Computed values

| formula | case | method | remark | result |
|---|---|---|---|---|
| clean Si(001)-(2×1) surface | reaction SiH3CH3(g) → SiH2CH3* + H* (dissociative adsorption) at neighbouring atoms of two dimers in one row (bare Ge and bare Ge), 2.36 nm² cell | RPBE//r2SCAN+rVV10 | r2SCAN+rVV10 missed its lab check on barriers; a state with two lone dangling bonds may have a lower, spin-polarized form | ΔE‡ (from the adsorbed state) 0.67 eV; TS energy vs. separated reactants 0.73 eV; activation energy of the reverse reaction 1.33 eV; ΔE‡_overall, largest rise from any state to a subsequent one 0.73 eV |
| reaction Ru(hfac)2(CO)* → Ru(hfac)(CO)* + hfac* on Ru(0001) | hfac: hexafluoroacetylacetonate | harmonic transition-state theory on optB88-vdW//rev-vdW-DF2 | the same calculation in rev-vdW-DF2 missed its lab check on barriers; the saddle has no imaginary mode on a rigid slab | decadic logarithm of the forward rate coefficient in s⁻¹ at 200 °C 3.0; decadic logarithm of the forward rate coefficient in s⁻¹ at 300 °C 4.9; decadic logarithm of the forward rate coefficient in s⁻¹ at 400 °C 6.1; log10 k_b (s⁻¹ per site, unit coverages) at 300 °C 4.3 |